First-principles data

Compound	Space group	System	Theory	Remark	Result
N adatom on a bare GaSb(110) slab	-	areal density of adsorbates: 0.63 nm⁻²	r²SCAN+rVV10	a bond of the surface opens	shortest interfacial N-Sb bond, adsorbate N to substrate Sb 2.04 angstrom; shortest interfacial N-Ga bond, adsorbate N to substrate Ga 1.88 angstrom
the aqueous cleavage of the Si-O bond of Si(OH)3-OC2H5 (a cluster model of deposited SiO2) by HF with H3O⁺	-	3 further explicit waters, etchant at 1 mol/L, its parts already together, associative path	PBE0-D3(BJ)/SMD//B3LYP-D4	this method missed its lab check	G_rel of the reactant complex (RC) at 25 °C, with the infinitely separated reactants set to zero 17.4 kJ/mol; Gibbs activation energy ΔG‡ of TS1 measured from the separate reactants (3 H transfers with formation of the Si-F bond, 25 °C) 63.5 kJ/mol; Gibbs free energy change for forming the intermediate adduct from the separated reactants at 25 °C 15.5 kJ/mol; ΔG(isolated reactants → transition state 2) for cleavage of the Si–O bond at 25 °C 19.5 kJ/mol; ΔGPC relative to isolated reactants (T = 25 °C) -8.6 kJ/mol
cleavage of the Ge–O bond by aqueous OH⁻ in the Ge(OGeH3)2(OH)-OGeH3 cluster model of GeO2	-	3 additional explicit H₂O, etchant at 1 mol L⁻¹, associative reaction path	ωB97M-V/SMD//B3LYP-D4	this method missed its lab check	ΔG‡ at 25 °C (maximum rise in G from the reactants or any prior minimum) 40.6 kJ/mol; decadic logarithm of the Eyring–Polanyi rate per bond in s⁻¹ at 25 °C with etchant at 1 mol dm⁻³ 5.7; Eyring log(k2/M⁻¹ s⁻¹) per bond at 25 °C and infinite dilution 6.3
the gas-phase protolysis Ta(CH3)3(OH)Cl + H2O → Ta(CH3)3(OH)2 + HCl	-	-	transition-state theory with Eckart tunneling on CCSD(T)//ωB97X-D3(BJ)	the same calculation in ωB97M-V missed its lab check on rates; its basis overbinds saddles with such heavy atoms, so the barrier is probably too low	log10 of the high-pressure-limit rate constant (cm³ molecule⁻¹ s⁻¹) at 100 °C -18.7; log10 of the high-pressure-limit rate constant (cm³ molecule⁻¹ s⁻¹) at 200 °C -17.6; log10 of the high-pressure-limit rate constant (cm³ molecule⁻¹ s⁻¹) at 300 °C -16.8; log10 of the high-pressure-limit rate constant (cm³ molecule⁻¹ s⁻¹) at 400 °C -16.2
second intermediate in the aqueous cleavage of the Si-H bond of SiH2(NH2)-H (a cluster model of hydrogen-rich nitride or polysilazane) by OH⁻	-	3 further explicit waters, etchant at 1 mol/L, associative path; at this point: adduct	B3LYP-D4/C-PCM	-	Si–H(leaving group) distance 1.486 angstrom; internuclear separation R(Si–O) of the new bond 1.721 angstrom; angle θ between the newly formed bond and the bond to the leaving group (LG) 101 °
non-crystalline In-Ga oxide of metal composition In:Ga = 1:1	-	O atom (bonded to 1 In and 2 Ga; 3.53 Å from the defect) at an O vacancy (charge +2; the missing O was bonded to 2 In and 2 Ga; nearest metals Ga at 2.0 Å, Ga at 2.1 Å, In at 2.4 Å, In at 2.5 Å and Ga at 3.2 Å)	r²SCAN	such values missed their lab check; a learned potential made the glass	¹⁷O quadrupolar coupling constant C_Q 2.88 MHz; ηQ 0.20
a-In–Ga–Zn–O with cation ratio In:Ga:Zn = 3:2:1	-	O atom (bonded to 3 In and 1 Ga; 2.60 Å from the defect) at interstitial H (charge -1; as H on metal; nearest metals In at 1.8 Å, In at 1.9 Å, In at 2.7 Å, In at 3.0 Å and Zn at 3.2 Å)	HSE06 on r²SCAN geometries	such values missed their lab check; a learned potential made the glass; usually not the lowest form at this charge	¹⁷O quadrupolar coupling constant C_Q 4.54 MHz
hydroxylated alpha-Al2O3 (0001) carrying 15.3 × 10¹⁴ bridging OH/cm²	-	band of the rock of CH3 bonded to Si (4 modes per cell) at the reacting site after the step O-H* + SiMe2(NMe2)2 → O-SiMe2(NMe2)* + HNMe2, in-plane cell area of 1.4 nm²	r²SCAN+rVV10	not checked against measurements; the product may have lower forms	IR band intensity per simulation cell (electric field along the surface normal) 12 km/mol
hexagonal La2O3	P-3m1	Hf on La's site next to N on O's site, in its lowest form at each charge	HSE06	not checked against measurements	minimum principal component of the elastic dipole tensor for q = 0 (positive = expansive) -4.0 eV; middle principal value of the elastic dipole tensor Pij at q = 0 (positive = expands the crystal) -4.0 eV; highest principal component of the elastic dipole tensor, P_max (charge state 0, positive for expansion of the host) 0.3 eV
CH3CH(CH3)OH on the (0001) face of ruthenium precovered by 1,3-cyclohexadiene at 1.9 per nm²	-	1.59 nm² cell, chd: 1,3-cyclohexadiene	rev-vdW-DF2	this method missed its lab check on clean surfaces	Ead (negative = bound) -0.76 eV
product complex of the gas-phase reaction Hf(CH3O)(MeCp)2(CH3) + HOSiH2OSiH2OH → Hf(OSiH2OSiH2OH)(MeCp)2(CH3) + CH3OH	-	singlet; path: proton relay through the neighboring OH; second reactant: a molecular model of a pair of neighbouring silanols; surface modeled: silica	ωB97X-D3(BJ)	-	d(Hf–O) for the bond broken by the reaction 4.18 angstrom; hafnium-oxygen bond order from Mayer analysis for the bond that the reaction breaks 0.03; H-O distance (shorter bond that the reaction breaks) 1.83 Å; H-O Mayer bond order (shorter bond that the reaction breaks) 0.07; H-O distance (longer bond that the reaction breaks) 1.92 Å; H-O Mayer bond order (longer bond that the reaction breaks) 0.06
a-In–Ga–Zn–O with cation ratio In:Ga:Zn = 1:4:1	-	O atom (bonded to 1 In and 2 Ga; to 2 In and 2 Ga without the defect; 2.52 Å from the defect) at an O vacancy (charge +2; the missing O was bonded to 3 Ga; nearest metals Ga at 2.3 Å, Ga at 2.3 Å, Ga at 2.9 Å, Zn at 3.0 Å and Ga at 3.0 Å)	LAK on r²SCAN geometries	such values missed their lab check; a learned potential made the glass; includes a lasting rearrangement of the glass	¹⁷O quadrupolar coupling constant C_Q 4.05 MHz